First-principles data

r2SCAN+rVV10 gives a freestanding HfO2 membrane with (100) faces and 6 cation layers, derived from the centrosymmetric Pbcn polymorph (clean slab, indexed to a 4.9 × 5.7 × 5.2 Å bulk cell) (remark: not checked against measurements) a surface energy (mean of both faces) of 2.35 J/m², an energy relative to the bulk monoclinic (P21/c) phase of 845.7 meV per cation, an energy of the crystal that it was cut from relative to the bulk monoclinic (P21/c) phase of 120.4 meV per cation and a magnitude of the difference between its faces' vacuum levels of 0.00 eV.

DD-r2SCAN predicts that As on C's site next to Mg on C's site in C in Fd-3m (in its lowest form at each charge) has a lowest principal value of the elastic dipole (positive if it expands the crystal) (charge +1, Fermi level at the valence band top) of 16.0 eV, a middle principal value of the elastic dipole (positive if it expands the crystal) (charge +1, Fermi level at the valence band top) of 67.3 eV and a highest principal value of the elastic dipole (positive if it expands the crystal) (charge +1, Fermi level at the valence band top) of 67.3 eV.

r2SCAN+rVV10 predicts that a single Ir adatom at an Ag-substituted A-type step of Ir(111), with every second edge atom replaced by Ag (remark: this method missed its lab check on barriers; the adatom is metastable, as it's lower once it enters or rearranges the surface; the added element's arrangement is assumed) has a hopping barrier on the upper terrace of 0.576 eV, a hopping barrier along the step's foot of 1.239 eV, a barrier for descending the step by a hop, from its upper edge of 1.478 eV, a Ehrlich-Schwoebel barrier by a hop (descent saddle less terrace saddle) of 0.746 eV, a barrier for descending the step by exchange, from its upper edge of 0.466 eV and a Ehrlich-Schwoebel barrier by exchange (descent saddle less terrace saddle) of -0.266 eV.

r2SCAN+rVV10 gives a single Ni adatom on a 1-ML pseudomorphic Ni film on Co(0001) (remark: this method missed its lab check on metal adatoms; the added element's arrangement is assumed) an adsorption energy from the free atom (negative if bound) of -3.445 eV.

LDA on rescaled PBEsol geometries predicts that the close-packed A-step edge (square microfacet) on the (111) face of Cu in Fm-3m (unreconstructed, monatomic step, from vicinal (112), terrace width 5.8 Å) (remark: such dipoles came out smaller than the few measured ones) has a step dipole moment per period (positive if it lowers the work function) of 0.114 D.

r2SCAN+rVV10 predicts that bis(dimethylamino)dimethylsilane adsorbed on methylated amorphous SiO2 (a model of SiOCH), with 2.8 Si-CH3 and 1.4 OH per nm² (1.45 nm² cell) (remark: not checked against measurements; one patch of a glass that a learned potential made; the slab may have a lower form) has a molecular adsorption energy (negative if bound) of -0.92 eV.

optB88-vdW//r2SCAN+rVV10 predicts that the reaction C5H13O2Si* + H2 → C5H14O2Si + H* at a full inhibitor layer of trimethoxy(propyl)silane (bound by Si(nPr)(OMe)3 + H* → SiC5H13O2* + CH4O; 2.0 per nm²) on amorphous TiO2 with 4.1 OH per nm² (1.46 nm² cell) (remark: r2SCAN+rVV10 missed its lab check on layers' densities and losses; one patch of a glass that a learned potential made) has an activation barrier (from the adsorbed state) of 2.34 eV, a transition-state energy (relative to the separated reactants) of 2.24 eV, a reaction energy (from the separated reactants to the adsorbed products) of 1.26 eV, a reaction energy (from the separated reactants to the separated products) of 2.50 eV, a reaction energy (from the separated reactants to the separated products, with the surface annealed) of 2.35 eV and a desorption energy of the gaseous product of 1.23 eV.

r2SCAN+rVV10 with HSE06 band edges gives a Cl interstitial in tellurobismuthite (Bi2Te3) (remark: a lower state may be missing; spin-orbit coupling matters here, and is left out; this method missed its lab check) a transition level above valence band (+1/-1) of 0.38 eV and a transition level below conduction band (+1/-1) of 0.46 eV.

r2SCAN+rVV10 predicts that a surface W atom (bonded to H and 10 W; level with the adsorbate-free surface's top heavy atom; one of 2 alike) beside the adsorbed product of the step aniline → NHPh* + H* (aniline dissociates at a bond to H) on pristine tungsten (110) substrate (adsorbed at a surface density of 0.88 × 10¹⁴ per cm²) (remark: the product may have lower forms) has a bond length W-H of 1.89 Å, a shortest bond length W-W of 2.68 Å and a longest bond length W-W of 3.16 Å.

ωB97X-D3(BJ) predicts that the gas-phase reaction HCl + Si(OH)(OSiH3)3 → H2O + SiCl(OSiH3)3 (second reactant: a molecular model of a lone silanol; surface modeled: silica) has a H-O distance (new bond in the first product) of 0.96 Å, a H-O Mayer bond order (new bond in the first product) of 1.00, a Si-Cl distance (new bond in the second product) of 2.06 Å, a Si-Cl Mayer bond order (new bond in the second product) of 1.12 and a Hirshfeld charge on the Si at the reaction site in the second product of 0.57 e.

transition-state theory on ωB97M-V//r2SCAN+rVV10 gives the reaction N-H* + SiMe2(NMe2)2 → N-SiMe2(NMe2)* + HNMe2 (SiMe2(NMe2)2 = bis(dimethylamino)dimethylsilane) on AlN(0001), with NH2 on three in four of the top Al atoms and NH3 on the rest (1.00 nm² cell, gas at 10 Pa) (remark: r2SCAN+rVV10 missed its lab check on sticking probabilities; includes a surface proton's move; the polar slab has an unscreened field) a log10 of the reverse rate constant in s⁻¹ (250 °C) of -6.0.

r2SCAN-D4//PBE0-D3(BJ) predicts that the gas-phase reaction SnH3(OEt) → SnH4 + MeCHO (remark: not checked against measurements) has a reaction enthalpy at 298 K of 77.4 kJ/mol.

DFT (PBEsol) predicts that monoclinic (P21/c) HfO2 with Mg on 3.12% of the cation sites and compensating vacancies on 1.56% of the O sites (clamped to the polar phase's (001) plane at 0% biaxial strain, in its own lowest orientation, one quasi-random Hf31MgO63 cell) (remark: not checked against measurements) has an energy relative to the polar Pca21 film of -53.3 meV per formula unit.

ωB97M-V/SMD//B3LYP-D4 with no outer waters predicts that aqueous [TeCl2(OH)2(H2O)] (distorted square pyramidal, singlet) has a HOMO energy of -9.950 eV, a LUMO energy (may be a diffuse state) of -0.007 eV, a continuum solvation energy of -96.9 kJ/mol and a dipole moment of 7.04 D.

LAK on r2SCAN geometries predicts that an O atom (bonded to 1 In and 2 Ga; 2.53 Å from the defect) at interstitial H (charge +1; as a hydroxyl; nearest metals Zn at 2.3 Å, Zn at 2.4 Å, In at 2.5 Å, Ga at 2.7 Å and Ga at 3.4 Å) in low-density a-InGaZnO4 (ρ = 5.53 g/cm³) (remark: such values missed their lab check; a learned potential made the glass) has a quadrupole coupling C_Q of ¹⁷O of 4.29 MHz.

r2SCAN+rVV10 predicts that the etch step PF3(g) → F (on 1 Ga) + PF2 (on 1 Ga and 1 N) (PF3 breaking its P-F bond) on bare GaN(10-10) slab (simulation cell of 0.99 nm²) (remark: not checked against measurements) has a reaction energy (from the separated reactants to the product) of -2.20 eV.

r2SCAN-D4//ωB97X-D3(BJ) gives the gas-phase dissociative electron attachment e⁻ + SiH2(NHtBu)2 → SiH2(NHtBu)⁻ + NHtBu (remark: not checked against measurements) a thermochemical threshold energy at 0 K of 2.99 eV.

r2SCAN+rVV10 + harmonic transition-state theory on rescaled rev-vdW-DF2 geometries and vibrations gives outward H diffusion at CoSi(100) (Co/Si termination) (θ_H = 1.3 nm⁻², IS: lowest subsurface minimum at depth ≤ 2.15 Å, FS: lowest on-surface minimum, tunneling factor omitted) (remark: not checked against measurements; the slab may have a lower magnetic state) a log10 of the rate constant in s⁻¹ (200 °C) of 11.6, a log10 of the rate constant in s⁻¹ (300 °C) of 11.9 and a log10 of the rate constant in s⁻¹ (400 °C) of 12.1.

rev-vdW-DF2 gives the band of the symmetric C-H stretch of CH3 bonded to Si (3 modes per cell) at the reacting site after the step SiMe3Cl → SiMe3* + Cl* on adsorbate-free Si(100) with tilted dimers in a p(2×2) arrangement (in-plane cell area of 1.2 nm²) (remark: not checked against measurements; the product may have lower forms) an infrared intensity (per cell, field normal to the surface) of 1.2 km/mol.

B3LYP-D4/C-PCM predicts that the second transition state in the aqueous cleavage of the Si-O bond of Si(CH3)(OH)2-OSiH3 (a cluster model of a low-k organosilicate) by NH2OH (by its O) (3 further explicit waters, etchant at 1 mol/L, associative path; at this point: Si-O breaks) has a Si-O distance (bond to the leaving group) of 2.565 Å and a magnitude of the imaginary frequency of 67 cm-1.

ωB97X-D3(BJ) gives the activated complex in the gas-phase protolytic reaction between GeH4 and HI that yields GeH3I and H2 (singlet PES) a Ge-H distance (breaking bond) of 1.83 Å, a Ge-H Mayer bond order (breaking bond) of 0.34, a H-I distance (breaking bond) of 2.16 Å, a H-I Mayer bond order (breaking bond) of 0.24, a Ge-I distance (forming bond) of 3.04 Å and a Ge-I Mayer bond order (forming bond) of 0.48.

r2SCAN+rVV10//rev-vdW-DF2 gives the reaction Ru(CH3C(CH2)CH3)Cl(CO)3* → RuCl(CO)3* + CH3C(CH2)CH3* on Al-terminated RuAl(100) (remark: this method puts whole depositions too far uphill) a reaction energy (each species adsorbed separately) of -0.56 eV.

B3LYP-D4/C-PCM gives silicon oxidation by aqueous H2O2 in the cluster approximation (Si-Si bond of Si(SiH3)F2-SiH3) (3 more waters included explicitly, 1 mol dm⁻³ etchant, oxidation proceeds stepwise) (remark: this method missed its lab check) a Gibbs energy rise at 25 °C (between the two points that set ωB97M-V's barrier) of 59.2 kJ/mol.

harmonic transition-state theory on RPBE//rev-vdW-DF2 gives the reaction Al(CH3CH(CH2)CH3)2(CH3)* → Al(CH3CH(CH2)CH3)2* + CH3* on Al-terminated Al3Ti(110) (remark: no saddle, as the path falls straight to the products; further bonds break past the saddle; the reactant is unbound in this method, so this means little) a log10 of the forward rate constant in s⁻¹ (200 °C) of 12.1, a log10 of the forward rate constant in s⁻¹ (300 °C) of 12.2 and a log10 of the forward rate constant in s⁻¹ (400 °C) of 12.2.

ωB97M-V/SMD//B3LYP-D4 predicts that the aqueous cleavage of the In-O bond of In(OH)2(H2O)-OZn(OH)(H2O)2 (a cluster model of an oxide of In, Ga, Zn or Sn, such as IGZO or ITO) by H3PO4 (1 M etchant, 3 more waters treated explicitly, bond from the metal to the incoming group forms first) (remark: this method missed its lab check; in ωB97M-V/SMD it lies below a neighboring minimum, so is no barrier from that side; includes the metal's uptake of water; the metal may hold too few waters; forms with a further bridge, which can be much lower, were left out) has a Gibbs energy of the second transition state relative to the separated reactants (H transfer, 25 °C) of -59.3 kJ/mol.

ωB97M-V//r2SCAN+rVV10 predicts that the reaction N-H* + SiMe2(nBu)(NMe2) → N-SiMe2(nBu)* + HNMe2 (SiMe2(nBu)(NMe2) = butyl(dimethylamino)dimethylsilane) on a-Si3N4 surface bearing 4.3 NH2 groups and 4.3 NH groups per nm² (A = 2.33 nm² per cell) (remark: not checked against measurements; its edge-sharing tetrahedra may be unusually reactive; one patch of a glass that a learned potential made; the slab has a lower form) has a reaction energy (from the separated reactants to the adsorbed products) of -1.13 eV, a reaction energy (from the separated reactants to the separated products) of -0.67 eV and a desorption energy of the gaseous product of 0.46 eV.

RPBE at r2SCAN's lattice predicts that Be on In's site next to interstitial H in zinc-blende InP in F-43m (charge 0, C3v symmetry, local vibrational mode: the 2nd highest of 7 found about its light atoms, 2-fold degenerate) (remark: further local modes may be missing) has a harmonic wavenumber (64-site cell, one k-point) of 582 cm-1.

r2SCAN+rVV10 gives the reaction Ru(tmm)(CO)3 → Ru(tmm)(CO)2* + CO* (Ru(tmm)(CO)3 = tricarbonyl(trimethylenemethane)ruthenium) at a full inhibitor layer of butylamine (bound by BuNH2 → C4H10N* + ½ H2; 2.5 per nm²) on clean (0001) surface of ruthenium (A = 1.57 nm² per cell) (remark: not checked against measurements; from a constrained structure, not a true saddle; the inhibitors move aside, over an unknown barrier; the top may be a constrained point on the way into the layer) a transition-state energy (relative to the separated reactants) of 0.29 eV and a shift of the transition-state energy by the inhibitor (inhibited less uninhibited surface, each at its best site) of 4.23 eV.

ωB97M-V/SMD//B3LYP-D4 with no outer waters gives the aqueous equilibrium [SiF(OH)3] + HF ⇌ [SiF2(OH)2] + H2O (remark: not checked against measurements, and ωB97M-V/SMD's mean absolute error on binding constants is 8.1 log units) a log10 of the equilibrium constant at 25 °C of 4.7 and a standard Gibbs energy of reaction at 25 °C of -27.1 kJ/mol.

scalar-relativistic LDA gives an isolated neutral Xe–Au atom pair (lowest state found, referenced to the free atoms) (remark: not checked against measurements) an interaction energy (1.5 Å apart) of 39.05 eV, an interaction energy (1.6 Å apart) of 25.29 eV, an interaction energy (1.8 Å apart) of 10.20 eV, an interaction energy (2 Å apart) of 3.664 eV, an interaction energy (2.2 Å apart) of 0.955 eV and an interaction energy (2.4 Å apart) of -0.075 eV.

HSE06 (relaxed in HSE06) gives nitrogen substituting for oxygen in amorphous indium gallium zinc oxide (In:Ga:Zn = 5:1:3) (averaged over sites) (remark: a learned potential made the glass; not checked against measurements, and a related check on crystals missed; the sites that gave a value needn't be typical) a reaction energy of filling the O vacancy (negative if favourable) (from ½N2, charge +2 when empty and -1 when filled, Fermi level at the conduction band minimum) of 1.17 eV.

harmonic transition-state theory on rev-vdW-DF2 predicts that surface decomposition of SiH2I* to SiHI* + H* on the Si termination of Mo5Si3(110) (remark: this method missed its lab check on barriers) has a log10 of the forward rate constant in s⁻¹ (200 °C) of 6.0, a log10 of the forward rate constant in s⁻¹ (300 °C) of 7.3, a log10 of the forward rate constant in s⁻¹ (400 °C) of 8.2 and a log10 of the backward rate constant in s⁻¹ (300 °C, per site at unit coverages) of 6.0.